First-principles data

compound; system; functional; remark; thermodynamic transition level ε(+3/+2) relative to the valence band maximum of amorphous InGaZnO4 [eV]
vacant O site with 2 of the surrounding O atoms replaced by 2 N near the SiO2/InGaZnO4 interface (both amorphous, model 2); 0.5 Å into the amorphous InGaZnO4 from interface 2; TASK; "one site in one model; a metastable level in HSE06; involves a charge at which two N have bonded as N2 or its anion; a nearby site is lower; a lower state of another sort isn't counted; the defect moves or rebonds away from this site; includes a wider rearrangement of the stack; an unsure charge correction; the same calculation in HSE06 missed its lab check"; 1.31